rubidium sulfide (Rb$_{2}$S) (No. 62); PBEsol; lowest zone-center optical phonon frequency (negative if imaginary) 30.71 cm⁻¹; relative permittivity ε$_{r}$ (electronic contribution, averaged over directions) 3.672; orientationally averaged refractive index in the long-wavelength limit 1.916
Ca2RuTaO6 (I4/m); MACE-MPA-0 (machine-learned potential); lowest zone-center optical phonon frequency (negative if imaginary) -128.4 cm⁻¹
lithium tin fluoride (Li$_{2}$SnF$_{6}$) (No. 162), +1% uniaxial strain along [11-20], other dimensions held; PBE; lowest zone-center optical phonon frequency (negative if imaginary) 164.1 cm⁻¹; relative permittivity ε$_{r}$ (electronic contribution, averaged over directions) 2.240; orientationally averaged refractive index in the long-wavelength limit 1.497
Cd5Zn2SSe6 (R3m); Stillinger-Weber (force field); lowest zone-center optical phonon frequency (negative if imaginary) 29.42 cm⁻¹